Simulation summary

gas-phase reaction Ti(NMe2)2(OH)2 → Ti(NMe2)(OH)2 + NMe2 / a collision-limit estimate on ωB97M-V//PBE0-D3(BJ) (remark: not checked against measurements; unsure, as CCSD(T) disagrees) / log10 k∞ (s⁻¹), upper bound, 200 °C -11.8 / log10 k∞ (s⁻¹), upper bound, 300 °C -6.4 / log10 k∞ (s⁻¹), upper bound, 400 °C -2.6
reaction Ir(Me-amd)(CO)* → Ir(CO)* + Me-amd* on Al/Ir-terminated IrAl(110), Me-amd: N,N'-dimethylacetamidinate / RPBE//rev-vdW-DF2 (remark: this method puts whole depositions too far uphill) / ΔE of reaction with adsorbates at infinite separation 0.20 eV
appearance of F⁺ from gaseous WF5(OH) under electron impact (co-products: WF4(OH) + 2 e⁻) / r2SCAN-D4//ωB97X-D3(BJ) (remark: not checked against measurements) / thermodynamic threshold (T = 0 K) 22.67 eV
amorphous InGaZnO4 (cooled at 3 K/ps), O atom (bonded to 1 In, 1 Ga and 1 Zn; 3.93 Å from the defect) at an O vacancy (charge 0; the missing O was bonded to 2 In and 1 Zn; nearest metals In at 1.8 Å, In at 1.9 Å, Zn at 2.0 Å, Ga at 3.0 Å and Zn at 3.4 Å) / HSE06 on r2SCAN geometries (remark: such values missed their lab check; a learned potential made the glass) / C_Q(¹⁷O) 4.46 MHz
Si(OEt)4 adsorbed on bare TiN(100), molecular adsorption, coverage 0.86 nm⁻² / rev-vdW-DF2 / length of the shortest adsorbate-to-surface O-Ti bond 2.12 Å
a-HfO2 slab with 6.7 surface OH per nm², reaction HfCl4 → HfCl3* + Cl* at a full inhibitor layer of acetic acid (bound by AcOH + OH* → C2H3O2* + H2O; 6.7 per nm²), less one molecule per cell,, in-plane cell area 1.19 nm² / optB88-vdW//r2SCAN+rVV10 (remark: not checked against measurements; one patch of a glass that a learned potential made) / reaction energy with the products still adsorbed, referenced to the separated reactants -0.53 eV
diamond cubic Si, substitutional N dopant, 1E20 defects/cm3 of charge -1, N relaxes away from the ideal site, phonon scattering by carriers not included / r2SCAN + T-matrix and Boltzmann transport (remark: this method missed its lab check on dopants that give free carriers) / LTC at room temperature with the defect modelled solely by its mass difference ΔM 149 W/m-K / κL (300 K, defect IFC perturbation only) 68.6 W/m-K
bare Rh(111), surface Rh atom (bonded to 9 Rh, and to Si and Br of the adsorbate; 0.2 Å above the adsorbate-free surface's top heavy atom) beside reacted SiBr4 (split into BrSi (on Rh) and 3 × Br (on Rh)), coverage 1.01 per nm² / PBEsol ΔSCF on r2SCAN+rVV10 geometries (remark: its lab check passed, but had no case like this; other products may be lower) / Rh 3d5/2 binding energy (referenced to the Fermi level, calibrated to one measured line) 306.94 eV / Rh 3d5/2 chemical shift referenced to the substrate's own Rh 3d5/2 line -0.28 eV
SiHI adsorbed on Si-terminated tetragonal MoSi2(112) / rev-vdW-DF2 / shortest bond from adsorbate Si to surface Si 2.27 Å / d(Si_ads–Mo_surf), shortest 2.55 Å / Si–H bond distance in the adsorbate 1.50 Å / Si–I bond distance in the adsorbate 2.51 Å
gas-phase ion-pair formation e⁻ + InMe(O2CH) → In(O2CH)⁺ + CH3⁻ + e⁻ / PBE0-D3(BJ)//ωB97X-D3(BJ) (remark: not checked against measurements) / thermodynamic threshold (T = 0 K) 9.81 eV
tausonite (O3SrTi), substitutional As on the O site / DD-RSH-CAM (remark: a further charge may be stable; this method missed its lab check) / highest stable defect charge state 5 e / lowest stable charge state q -1 e
native-oxide model for ruthenium consisting of a disordered RuO2 layer on Ru(0001) with 3.8 OH per square nanometre, reaction SiMe2(NMe2)2 → SiMe2(NMe2)* + NMe2* (SiMe2(NMe2)2 = bis(dimethylamino)dimethylsilane), in-plane cell area 1.57 nm² / optB88-vdW//r2SCAN+rVV10 (remark: not checked against measurements; its electronic state is in doubt; one patch of a glass that a learned potential made) / annealed-surface reaction energy, separated reactants to adsorbed products -2.25 eV
electron-induced cleavage of a free PdO(OH) molecule into neutral PdO, the OH⁺ fragment ion and 2 outgoing electrons / ωB97M-V//ωB97X-D3(BJ) (remark: not checked against measurements) / thermodynamic threshold (T = 0 K) 15.50 eV
Hf on W's site beside a vacancy of S in free-standing monolayer 2H-WS2 / r2SCAN+rVV10 (remark: such values missed their lab check) / E(0/-) - E_VBM 0.69 eV / E_CBM - E(0/-) 1.29 eV / vacuum-referenced (0/-1) charge transition level -5.27 eV / E(-/2-) - E_VBM 1.70 eV / E_CBM - E(-/2-) 0.27 eV / vacuum-referenced (-1/-2) charge transition level -4.25 eV
gas-phase TiF4 + SiCl3 abstraction product complex before separation into TiF3 and SiCl3F, 2S+1 = 2 / ωB97X-D3(BJ) / relative entropy at 298 K and 1 bar (vs. separated reactants) -133.5 J/(mol K) / sum of Hirshfeld atomic charges Σq over the fragment from reactant 1 -0.30 e / net spin population (α − β) on the first reactant moiety 0.99
SiH4 adsorbed on Si-terminated ZrSi2(021) (axes c < a < b) / r2SCAN+rVV10//rev-vdW-DF2 (remark: the same calculation in rev-vdW-DF2 missed its lab check on binding energies) / ΔG of adsorption at 200 °C and a pressure of 10 Pa, harmonic adsorbate model 0.70 eV / ΔG of adsorption at 300 °C and a pressure of 10 Pa, harmonic adsorbate model 0.91 eV / ΔG of adsorption at 400 °C and a pressure of 10 Pa, harmonic adsorbate model 1.11 eV
interstitial H near the interface of Al2O3 on As-terminated In0.5Ga0.5As(001), 9.2 Å into the In0.5Ga0.5As from interface 1, the upper As-terminated (001) face of In0.5Ga0.5As against Al2O3, bonded to 1 As + 1 In at charge +1, bonded to 1 Ga at charge -1 / HISS (remark: one site in one model; one charge is only metastable; its depth differs with its charge; the same calculation in HSE06 missed its lab check) / +1/-1 CTL relative to the In0.5Ga0.5As VBM 0.95 eV
cubic Nb in No. 229, C interstitial migration, rate-limiting transition state for 3D diffusion, C adjacent to 4 Nb / DFT (r2SCAN) / q_Bader(C) -1.64 e / volume of the C atom's Bader basin 11.4 Å3
zinc blende CSi, substitutional Cl on the C site, global-minimum configuration found for each charge state / DD-r2SCAN (remark: not checked against measurements) / E(2+/+) - E_VBM 2.10 eV / pressure coefficient of ε(+2/+1) − EV 2 meV/GPa / pressure coefficient of EC − ε(+2/+1) -4 meV/GPa
gas-phase dissociation W(vinyl)F5⁺ (rearranged) → W(vinyl)F4⁺ + F / ωB97M-V//ωB97X-D3(BJ) (remark: not checked against measurements) / energy of dissociation at 0 K 3.20 eV
cubic AsB in No. 216, Ni at an interstitial site, neutral charge state / DFT (r2SCAN) (remark: rough, as an atom is too loosely held to be harmonic) / longitudinal force constant ΦL(Ni–B) for the 4 B atoms nearest to Ni 3.7 eV/Å² / longitudinal force constant ΦL(Ni–As) for the 6 As atoms nearest to Ni 2.6 eV/Å²
tetragonal Al3Nb in No. 139, Nb vacancy, Al3Ti-type structure / r2SCAN + defect scattering theory (remark: not checked against measurements; only the initial slope, as a whole at.% may add far less) / direction-averaged residual resistivity per atomic percent in the dilute limit 101 μΩ cm per at.% / a-axis residual resistivity per atomic percent in the dilute limit 114 μΩ cm per at.% / residual resistivity increase per at.% of defects along [001], dilute limit 74.0 μΩ cm per at.%
orthorhombic Li2Tl in No. 63, r2SCAN-relaxed structure, a < c < b / r2SCAN + spin-orbit coupling + Boltzmann transport with a constant relaxation time (remark: the same calculation in r2SCAN missed its lab check on Hall coefficients for a constant mean free path) / 295 K ordinary Hall coeff. (low field, B along a, − for electrons, + for holes) -1.75 ×10⁻¹⁰ m³/C / ordinary Hall coefficient R0 at 295 K in a weak field parallel to b (negative for electron-like carriers) 0.054 ×10⁻¹⁰ m³/C / ordinary Hall resistivity per unit field ρH/B at 295 K for weak B along c (negative for electron-like conduction) 2.03 ×10⁻¹⁰ m³/C / orientation-averaged normal Hall coefficient at 295 K (low field, negative for n-type conduction) 0.113 ×10⁻¹⁰ m³/C
model SiOCH: methylated a-SiO2, 2.8 Si-CH3 nm⁻², 1.4 OH nm⁻², reaction O-[C3H9Si]* + MoCl5 → O-MoCl4* + [C3H9Si]Cl at a full inhibitor layer of (dimethylamino)trimethylsilane (bound by SiMe3(NMe2) + H* → SiC3H9* + C2H7N; 0.7 per nm²), in-plane cell area 1.45 nm² / optB88-vdW//r2SCAN+rVV10 (remark: not checked against measurements; one patch of a glass that a learned potential made; the slab may have a lower form) / ΔE‡ relative to the separated reactants 1.14 eV / activation energy from the adsorbed state 1.88 eV / reaction energy with the products still adsorbed, referenced to the separated reactants -0.74 eV / E(separated products) − E(separated reactants) -0.06 eV